crystal & symmetry & case & functional & remark & result \\
\hline
Ga12PdY4 & Im-3m & after r2SCAN structural relaxation & PBEsol + Boltzmann transport with a constant mean free path & the same calculation in r2SCAN missed its lab check & weak-field ordinary Hall coefficient at 295 K 8.97 ×10⁻¹⁰ m³/C \\
α-Al2O3 & - & H_{i}-N_{O} complex, charge +1, C1 symmetry, atom: the defect's H, with 1 N as neighbours & r²SCAN & - & Einstein frequency along the stiffest axis (all other atoms fixed) 3202 cm-1; second-highest vibrational wavenumber from the single-atom partial Hessian (all other atoms frozen) 1119 cm-1; single-atom vibrational frequency in the softest direction with all other atoms frozen 598 cm-1 \\
Mo(NH2)I3* dissociation to MoI3* + NH2* on β-Mo2N(001) (Mo/N termination) & - & - & r2SCAN+rVV10//rev-vdW-DF2 & the same calculation in rev-vdW-DF2 missed its lab check; the program warned about an electronic state; close to its periodic image, so may depend on the cell's size; further bonds break past the saddle & forward activation barrier from the adsorbed reactant 1.25 eV \\
non-crystalline In–Ga–Zn oxide with [In]:[Ga]:[Zn] = 1:3:2 & - & O atom (bonded to 2 Ga and 1 Zn at 1.88 to 2.04 Å), undefected host, quenched structure no. 5 & HSE06 on r2SCAN geometries & such values missed their lab check; a learned potential made the glass & ¹⁷O quadrupole coupling constant (C_Q) 3.26 MHz \\
indium gallium oxide (amorphous, 1 In per 1 Ga) & - & In atom (neighbours O at 2.05, 2.10, 2.17, 2.17 and 2.26 Å; nearest metal Ga at 3.27 Å; 2.71 Å from the defect) at interstitial H (charge +1; as a hydroxyl; nearest metals In at 2.7 Å, In at 2.7 Å, In at 2.9 Å, Ga at 2.9 Å and In at 3.0 Å) & LAK on r2SCAN geometries & such values missed their lab check, which had only other elements; a learned potential made the glass & ¹¹⁵In quadrupolar coupling constant C_Q 205 MHz; quadrupolar asymmetry parameter ηQ 0.87 \\
(101)-oriented α-cristobalite SiO2 with a single-silanol surface concentration of 4.9 × 10¹⁴ cm⁻² & - & surface O atom (bonded to Si, and to Si of the adsorbate; level with the adsorbate-free surface's top heavy atom) beside the adsorbed product of the step O-SiMe2(NMe2)* + O3 → O-SiMe2(NMeCH2-OOOH)* (earlier: SiMe2(NMe2)2 binds at O-H and loses NMe2 as HNMe2), adsorbate coverage of 0.61 per nm² & PBEsol ΔSCF on r2SCAN+rVV10 geometries & its lab check passed, but had no case like this; the product may have lower forms & O 1s core-level binding energy (CLBE, from the surface's pre-adsorption vacuum level, aligned to one measured peak) 537.79 eV; O 1s relative binding energy (substrate line set to zero) -0.15 eV \\
oxidation of the Ge–Si bond in the SiGe cluster model Ge(SiH3)(OH)2-SiH3 by HO2⁻ in water & - & multistep oxidation in 1 M etchant with 2 extra explicit solvent waters & ωB97M-V/SMD//B3LYP-D4 & this method missed its lab check; another path, with a much lower barrier, may be taken instead; ωB97M-V's barriers for Ge and SiGe are far above those from measured etch rates & effective activation Gibbs energy at 25 °C (maximum rise above the lowest preceding minimum, reactants included) 44.3 kJ mol⁻¹; log₁₀(k_TST/s⁻¹) per bond (25 °C, [etchant] = 1 M) 5.0 \\
TiN (100), bare & - & reaction Ru(tmm)(CO)3 → Ru(tmm)(CO)2* + CO* (Ru(tmm)(CO)3 = tricarbonyl(trimethylenemethane)ruthenium) at a full inhibitor layer of ethanol (bound by EtOH → C2H5O* + ½ H2; 6.7 per nm²), less one molecule per cell,, supercell area of 1.78 nm² & r2SCAN+rVV10 & - & Bader partial charge on the reacting Ti atom in the transition-state structure 1.85 e; Bader partial charge on the reacting Ru atom in the transition-state structure 0.85 e; Bader partial charge on the reacting C atom in the transition-state structure 0.88 e \\
gaseous pyrrolidine & - & - & r2SCAN-D4//ωB97X-D3(BJ) & this method's mean absolute error is over its lab check's limit & vertical ionization potential 8.69 eV \\
ZnGaInO4 & P2/m & H_{i}-W_{In} complex, ordered-cation cell, In site, coordination number 6 (O), d_avg = 2.19 Å, M = 1 μB (q = +3), M = 2 μB (q = +2) & HSE06 & the pair isn't bound at some charges; such energies were too low in their lab check & E_opt (vertical), electron photoionization to the conduction band from charge +2 1.49 eV; vertical PL energy, valence band hole captured by the defect at q = +2 1.53 eV \\
α-AlF3(01-12) at its sixfold site & - & ligand transfer F* + AlCl(CH3)2 → CH3* + AlFCl(CH3), which hands CH3 to a top Al atom (originally bonded to 6 F), 1.92 nm² cell & transition-state theory on r2SCAN+rVV10 & this method missed its lab check on barriers; a higher saddle may lie on the way; a lower path may exist; the barrier may be largely the molecule's release from another site; the products lie above the transition state; the saddle may be that of another motion & log10 k_ads→TS (s⁻¹) at 150 °C, adsorbed state as reactant -5.0; log10 k_ads→TS (s⁻¹) at 250 °C, adsorbed state as reactant -1.7; log10 k_ads→TS (s⁻¹) at 350 °C, adsorbed state as reactant 0.5 \\
gaseous SnHMe⁻ & - & doublet, anion of: hydrido(methyl)tin & ωB97X-D3(BJ) & - & Sn–H distance (center to ligand) 1.804 Å; Sn-C internuclear distance 2.244 Å; C–Sn–H angle 93 deg \\
appearance of Cl⁺ from gaseous GeCl3Br under electron impact (co-products: GeCl2Br + 2 e⁻) & - & - & ωB97M-V//ωB97X-D3(BJ) & not checked against measurements & 0 K thermochemical limit for the reaction 16.71 eV \\
wurtzite BeO & P6_3mc & Cl_{i} center & G0W0@r2SCAN + r2SCAN relaxation energies & a lower state may be missing; the guest may have taken a host atom's site; the host's gap may be too narrow; the carriers probably lie mostly on the host's atoms; not converged with the cell's size; not checked against measurements & transition level ε(-/+) measured from the VBM 5.59 eV \\
gaseous Si(nPr)Cl3 & - & name: trichloro(propyl)silane & CCSD(T)//ωB97X-D3(BJ) & - & adiabatic electron affinity 0.23 eV \\
TiAl & P4/mmm & free-standing 0.42 nm thick (110) film, indices of the four-atom cell, 3 atomic layers, both faces Al-terminated & RPBE on rescaled r2SCAN geometries & not checked against measurements & formation energy per atom relative to the bulk compound at 0 K (chemical potential of excess atoms taken from aluminum metal) 0.558 eV/atom; excess energy normalised by nominal surface area (T = 0 K, extra atoms referred to aluminum metal) 1.15 J/m² \\
Ti2CN & I41/amd & Ag migration by the vacancy mechanism, an ordered alloy, on Ti's site, paired with a vacancy of Ti & PBEsol on r2SCAN geometries & not checked against measurements; the host rearranges differently round the pair and the lone vacancy & Eb(solute–vacancy), with Eb > 0 for attraction 1.48 eV \\
A-type La2O3 & - & C_{O} center, charge -1, spin 1/2, on the O site with 6 La at a mean 2.73 Å, about D3d symmetry, nucleus: O with 4 La at 2.35 to 2.48 Å, 4.6 Å from the atom with the most spin, mean of 6 alike & PBEsol on HSE06 geometries & - & isotropic ¹⁷O HFCC 0.33 MHz; oxygen-17 anisotropic hyperfine constant b, defined by A∥ = a + 2b -0.13 MHz; ¹⁷O quadrupolar coupling constant CQ -0.59 MHz; atomic spin population (Voronoi partitioning) 0.000 electrons \\
a vacancy of Se in free-standing monolayer 2H-MoSe2 & - & - & r2SCAN+rVV10 + spin-orbit coupling & such values missed their lab check & transition level ε(-/0) measured from the VBM 1.23 eV; transition level ε(-/0) measured down from the CBM 0.23 eV; (0/-1) charge transition level relative to the vacuum level -4.25 eV \\
self-trapped holes (a peroxide at charge +2) in amorphous In-Ga-Zn oxide (In:Ga:Zn = 3:2:1) & - & on atoms within a few Å of an O site at the top of the valence band, originally bonded to Ga at 1.96 Å, Zn at 1.97 Å, Zn at 2.04 Å, In at 2.32 Å & r²SCAN & a learned potential made the glass; not checked against measurements, and a related check on crystals missed; one site in one model & transition level ε(0/2+) measured down from the CBM 1.27 eV; transition level ε(0/2+) measured from the VBM 0.17 eV \\
Nb & Im-3m & Cu on Nb's site & r²SCAN & the same calculation in PBEsol missed its lab check & V_rel -6.0 Å3; slope of the defect formation energy versus biaxial strain in the (110) plane (tensile positive) 30 meV/%; formation energy change per unit tensile strain under [100] uniaxial stress 20 meV/% \\
clean Mo(110) & - & aniline adsorbed, supercell area of 1.12 nm² & transition-state theory on optB88-vdW//r2SCAN+rVV10 & not checked against measurements & Arrhenius Ea for molecular desorption at 250 °C 2.95 eV; log10 k_des (k_des in s⁻¹) for desorption of the intact molecule at 150 °C -16.0; log10 k_des (k_des in s⁻¹) for desorption of the intact molecule at 250 °C -9.2; log10 k_des (k_des in s⁻¹) for desorption of the intact molecule at 350 °C -4.7; log10 k_des (k_des in s⁻¹) for desorption of the intact molecule at 450 °C -1.4 \\
the reaction CCHCHCHCHCO* → CHCHCHCHC* + CO* on Rh(111) & - & - & harmonic transition-state theory on r2SCAN+rVV10//rev-vdW-DF2 & the same calculation in rev-vdW-DF2 missed its lab check on barriers; the slab's lower magnetic state isn't used & log10 k_fwd (s⁻¹) at 200 °C 5.3; log10 k_fwd (s⁻¹) at 300 °C 6.8; log10 k_fwd (s⁻¹) at 400 °C 7.9; log10 of the reverse reaction rate per site in s⁻¹ at unit coverages and 300 °C -0.8 \\
the aqueous equilibrium [Co(H2O)6]²⁺ + C2H3N3 ⇌ [Co(C2H3N3)(H2O)5]²⁺ + H2O & - & ligand, in any protonation state: 1,2,3-triazole & ωB97M-V/C-PCM//B3LYP-D4 with no outer waters & the same calculation in ωB97M-V/SMD missed its lab check & decadic logarithm of the complexation constant at 25 °C 1.6 \\
transition state of the first step of aqueous silicon–nitrogen bond cleavage by HF in the silicon nitride model compound Si(NH2)2F–NHSiH3 & - & no further explicit waters, etchant at 1 mol/L, associative path; at this point: Si-F forms and H transfer & ωB97M-V/SMD//B3LYP-D4 & - & Wiberg bond index of the Si–N bond to the leaving group 0.55; partial charge on the central Si from IAO population analysis 1.88 e; IAO atomic charge on the departing N atom -1.01 e; Wiberg index of the developing Si···F bond 0.10 \\
isolated Si⁰–Ga⁰ atom pair & - & for the lowest-energy unrestricted determinant found & scalar-relativistic r2SCAN & - & ⟨S²⟩ value at R = 1.1 Å 0.76; ⟨S²⟩ value at R = 1.2 Å 0.76; ⟨S²⟩ value at R = 1.3 Å 0.76; ⟨S²⟩ value at R = 1.4 Å 0.76; ⟨S²⟩ value at R = 1.5 Å 0.76; ⟨S²⟩ value at R = 1.6 Å 0.76 \\
XeF2 adsorbed on Si0.5Ge0.5(100)-(2×1), with one Cl on each dimer atom & - & coverage 0.82 per nm², intact & r2SCAN+rVV10 & one random arrangement of the alloy; at best metastable, as a reacted form is lower in r2SCAN+rVV10 & surface deformation energy 0.12 eV; adsorbate deformation energy 0.03 eV; adsorbate-surface interaction energy relative to the deformed fragments -0.58 eV; nonlocal correlation contribution to the adsorption energy (dispersion) -0.24 eV; zero-point energy change upon adsorption (ΔZPE) 0.02 eV; highest harmonic ν̃ of the adsorbate 545 cm-1 \\
clean strained-Ge (001) surface (2×1, −3.0% in-plane strain) & - & reaction Si2H6(g) → Si2H5* + H* (dissociative adsorption) at the two atoms of one dimer (bare Ge and bare Ge), surface supercell of 2.41 nm² & transition-state theory on HSE06-D3(BJ)//r2SCAN+rVV10 & r2SCAN+rVV10 missed its lab check on barriers & log10 of the reaction rate per free site in s⁻¹ from the gas at 1 Torr and 300 °C 2.5; log10 of the reaction rate per free site in s⁻¹ from the gas at 1 Torr and 400 °C 2.4; log10 of the reaction rate per free site in s⁻¹ from the gas at 1 Torr and 500 °C 2.3; log10 k_ads→TS (k in s⁻¹) at 300 °C 7.3; log10 k_ads→TS (k in s⁻¹) at 400 °C 8.1; log10 k_ads→TS (k in s⁻¹) at 500 °C 8.7 \\
gaseous SiMe(NC4H8)⁻ & - & doublet, anion of: methyl(pyrrolidino)silicon & ωB97X-D3(BJ) & more diffuse functions might bind the anion more; the ion is at best metastable & q_Hirshfeld(Si) -0.34 e; methyl ligand Hirshfeld charge q(Me) -0.28 e; Hirshfeld charge on the pyrrolidino ligand -0.38 e; Hirshfeld spin population ρ_spin(Si) 0.76; Hirshfeld spin population on the methyl ligand 0.09; Hirshfeld spin population on the pyrrolidino ligand 0.15 \\
a-Si3N4 with 4.3 NH2/nm² and 4.3 NH/nm² & - & reaction N-H* + SiMe3(NEt2) → N-SiMe3* + HNEt2 (SiMe3(NEt2) = (diethylamino)trimethylsilane), supercell area of 1.16 nm² & r2SCAN+rVV10 & one patch of a glass that a learned potential made; the slab has a lower form & dTS(H–N) of the bond formed in the reaction 1.05 Å; dTS(Si–N) of the bond formed in the reaction 2.27 Å; dTS(N–H) of the bond cleaved in the reaction 1.76 Å; dTS(Si–N) of the bond cleaved in the reaction 1.93 Å; TS imaginary frequency (lower bound) 91 cm-1; ZPE correction to the transition-state energy, relative to the separated reactants 0.10 eV \\
gas-phase reaction Hf(CH3O)3Cp + HOSiH2OSiH2OH → Hf(OSiH2OSiH2OH)(CH3O)2Cp + CH3OH & - & path: direct proton transfer from the second OH; second reactant: a molecular model of a pair of neighbouring silanols; surface modeled: silica & transition-state theory with Eckart tunneling on PBE0-D3(BJ)//ωB97X-D3(BJ) & not checked against measurements; overstated, as the saddle lies below the reactants & log10 k_HPL at 100 °C (k in cm³/molecule/s) -12.2; log10 k_HPL at 200 °C (k in cm³/molecule/s) -13.5; log10 k_HPL at 300 °C (k in cm³/molecule/s) -14.4; log10 k_HPL at 400 °C (k in cm³/molecule/s) -14.9 \\
gaseous AlMeF2⁺ & - & doublet, cation of: difluoro(methyl)aluminium & ωB97X-D3(BJ) & - & q_Hirshfeld(Al) 1.02 e; methyl ligand Hirshfeld charge q(Me) 0.41 e; partial charge per F atom (Hirshfeld) -0.22 e; Hirshfeld spin population ρ_spin(Al) 0.19; Hirshfeld spin population on the methyl ligand 0.74; Hirshfeld spin density on each fluorine atom 0.04 \\